DFT results

| crystal | space group | system | theory | remark | result |
|---|---|---|---|---|---|
| m-hafnium(IV) oxide | - | C interstitial defect (C(i)), chemical potentials referenced to the elemental phases | r2SCAN with HSE06 band edges | a lower state may be missing; not checked against measurements | midgap formation energy 4.73 eV; ground-state defect charge for EF − EV = Eg/2 2 e |
| monoclinic gallium sesquioxide | - | Zn interstitial defect (Zn(i)), chemical potentials referenced to the elemental phases | HSE06 hybrid DFT | a lower state may be missing; not checked against measurements | midgap formation energy 0.45 eV; ground-state defect charge for EF − EV = Eg/2 2 e; formation energy at the VBM for charge state +2 -3.77 eV |
| 2H-tungsten(IV) selenide | P6_3/mmc | W-site Pd (Pd(W)), chemical potentials referenced to the elemental phases | HSE06 hybrid DFT | a hybrid suits this metal reservoir poorly; not checked against measurements | midgap formation energy 3.70 eV; ground-state defect charge for EF − EV = Eg/2 -1 e; formation energy at the VBM for charge state +1 3.52 eV; formation energy at the VBM for charge state 0 3.72 eV; formation energy at the VBM for charge state -1 4.46 eV; formation energy at the VBM for charge state -2 5.90 eV |
| rutile titanium(IV) oxide | P4_2/mnm | Ti-site Hf (Hf(Ti)), chemical potentials referenced to the elemental phases | r2SCAN with HSE06 band edges | not checked against measurements | midgap formation energy -1.01 eV; ground-state defect charge for EF − EV = Eg/2 0.00 e |
| α-As2Te3 | C2/m | interstitial Zn, with the pure elements as reservoirs | r2SCAN+rVV10 with HSE06 band edges | a lower state may be missing; not checked against measurements | midgap formation energy 0.06 eV; ground-state defect charge for EF − EV = Eg/2 2 e |
| zinc-blende GeSi | - | Ge-site N (N(Ge)), chemical potentials referenced to the elemental phases | r2SCAN with HSE06 band edges | not checked against measurements | midgap formation energy 1.69 eV; ground-state defect charge for EF − EV = Eg/2 0.00 e |
| wurtzite AlN | P63mc | S on N's site, with the pure elements as reservoirs | rev-vdW-DF2 with HSE06 band edges | not converged with the cell's size; not checked against measurements | midgap formation energy 2.44 eV; ground-state defect charge for EF − EV = Eg/2 1 e |
| α-Si3N4 | P31c | Fe on Si's site, on the 6c site with 4 N neighbours at a mean 1.74 Å, with the pure elements as reservoirs | r2SCAN with HSE06 band edges | not checked against measurements | midgap formation energy 3.42 eV; ground-state defect charge for EF − EV = Eg/2 -1 e |
| hafnium zirconate | P-1 | Zr-site Al (Al(Zr)), ordered compound, μi set to the pure elements | HSE06 hybrid DFT | a hybrid suits this metal reservoir poorly; not checked against measurements | midgap formation energy 3.70 eV; ground-state defect charge for EF − EV = Eg/2 -1 e; formation energy at the VBM for charge state +1 3.92 eV; formation energy at the VBM for charge state -1 6.43 eV |
| wurtzite GaN | P63mc | B on N's site, with the pure elements as reservoirs | r2SCAN with HSE06 band edges | not checked against measurements | midgap formation energy 5.16 eV; ground-state defect charge for EF − EV = Eg/2 0.00 e |
| 3C-carborundum | F-43m | Si-site In (In(Si)), chemical potentials referenced to the elemental phases | r2SCAN with HSE06 band edges | not checked against measurements | midgap formation energy 4.27 eV; ground-state defect charge for EF − EV = Eg/2 -1 e |
| macedonite (lead(II) titanate) | - | Na interstitial defect (Na(i)), chemical potentials referenced to the elemental phases | rev-vdW-DF2 with HSE06 band edges | a lower state may be missing; not checked against measurements | midgap formation energy 0.64 eV; ground-state defect charge for EF − EV = Eg/2 1 e |
| rhombohedral germanium(II) telluride | - | Te-site S (S(Te)), chemical potentials referenced to the elemental phases | r2SCAN+rVV10 with HSE06 band edges | not checked against measurements | midgap formation energy -0.15 eV; ground-state defect charge for EF − EV = Eg/2 0.00 e |
| diamond-cubic Ge | Fd-3m | N on Ge's site, with the pure elements as reservoirs | HSE06 hybrid DFT | an unsure finite-size correction; not checked against measurements | midgap formation energy 2.93 eV; ground-state defect charge for EF − EV = Eg/2 -1 e; formation energy at the VBM for charge state 0 3.04 eV; formation energy at the VBM for charge state -1 3.31 eV |
| AsIn4P3 | P-43m | P-site O (O(P)), ordered compound, μi set to the pure elements | r2SCAN+rVV10 with HSE06 band edges | not checked against measurements | midgap formation energy -1.00 eV; ground-state defect charge for EF − EV = Eg/2 1 e |
| α-quartz germanium(IV) oxide | - | Ru interstitial defect (Ru(i)), chemical potentials referenced to the elemental phases | rev-vdW-DF2 with HSE06 band edges | a lower state may be missing; an unsure finite-size correction; not checked against measurements | midgap formation energy 3.14 eV; ground-state defect charge for EF − EV = Eg/2 2 e |